First-principles data

wurtzite AlN in #186, Li_Al defect, charge 0, spin 1, about Cs symmetry, nucleus: Al with 4 N at 1.87 to 1.89 Å, 1.89 Å from the atom with the most spin by r2SCAN on HSE06 geometries => quadrupole coupling eQVzz/h of ²⁷Al 3.64 MHz, net spin on the atom (in its Voronoi cell) -0.003 electrons